## amorphous GaZnO_x (Ga/Zn = 1/2), O atom (neighbours Ga at 1.80 Å (which has 4 O), Ga at 1.89 Å (4 O), Zn at 1.98 Å (4 O)), undefected host, quenched structure no. 3
LAK ΔSCF on r2SCAN geometries results
remark: not checked against measurements; a learned potential made the glass
core-level O 1s binding-energy shift (relative to its element's mean in the defect-free film): 0.05 eV

## aqueous-phase reaction of OH⁻ with SiF₃-SiH₂SiH₃ (Si cluster model) that breaks the Si-Si bond, 3 additional explicit H₂O, etchant at 1 mol L⁻¹, associative reaction path
ωB97M-V/SMD//B3LYP-D4 results
remark: this method missed its lab check; in ωB97M-V/SMD it lies below a neighboring minimum, so is no barrier from that side
Gibbs energy of the second transition state relative to the separated reactants (2 H transfers, 25 °C): 15.8 kJ/mol